Simulation summary

Cd6Zn2Se5Te3 (space group P3m1) | HSE06 | calculated band gap Eg: 0.92 eV
Mo2V2C3 (space group R3m) | PET-OMAD-S (machine-learned potential) | B0: 275 GPa